With HSE06@PBE, we obtain for a 2D form of rhombohedral B$_2$CSe (R3m) (1L nanosheet) a calculated direct band gap of 3.480 eV.